Simulation summary

formula & method & remark & result \\
\hline
B$_{0.8}$La$_{0.2}$O$_{1.5}$/GaN & r2SCAN with hybrid band edges & a learned potential made the glass & valence band offset (hole barrier) 1.448 eV \\
Si$_{0.7}$Al$_{0.3}$N$_{1.23}$/GaN & r2SCAN with hybrid band edges & a learned potential made the glass & valence band offset (hole barrier) -0.03 eV \\
crystalline VWN2 on amorphous HfO2 with 2 O/nm² between them & r2SCAN with HSE06 band edges & a learned potential made the glass; doubtful & hole barrier height 3.70 eV \\
ZrO$_{2}$ with a crystalline Nb$_{3}$HfC$_{4}$ overlayer, with 4.5 interfacial O atoms per nm² & r2SCAN with HSE06 band edges & a learned potential made the glass; doubtful & hole barrier height 3.935 eV \\
Al$_{2}$O$_{3}$ with a crystalline V$_{3}$MoN$_{4}$ overlayer, with 2 interfacial O atoms per nm² & r2SCAN with HSE06 band edges & a learned potential made the glass; doubtful & hole barrier height 3.744 eV \\
largely disordered CdZn on amorphous HfO2 with 7 O/nm² between them & r2SCAN with HSE06 band edges & a learned potential made the glass; doubtful & hole barrier height 3.098 eV \\
largely disordered BaRu on amorphous ZrO2 with 2 O/nm² between them & r2SCAN with HSE06 band edges & a learned potential made the glass; doubtful & hole barrier height 4.299 eV \\
HfO$_{2}$ with a largely disordered Be$_{3}$Al overlayer, with 4.5 interfacial O atoms per nm² & r2SCAN with HSE06 band edges & a learned potential made the glass; doubtful & hole barrier height 4.443 eV \\
largely disordered Lu on amorphous HfO2 with 2 O/nm² between them & r2SCAN with HSE06 band edges & a learned potential made the glass; doubtful & hole barrier height 4.57 eV \\
HfO$_{2}$ with a crystalline CrOs overlayer, with 2 interfacial O atoms per nm² & r2SCAN with HSE06 band edges & a learned potential made the glass; doubtful & hole barrier height 3.496 eV \\
SiO$_{2}$ with a Re$_{3}$Ta overlayer & r2SCAN with HSE06 band edges & a learned potential made the glass; doubtful & hole barrier height 4.982 eV \\
HfO$_{2}$ with a V$_{3}$Ca overlayer & r2SCAN with HSE06 band edges & a learned potential made the glass; doubtful & hole barrier height 4.60 eV \\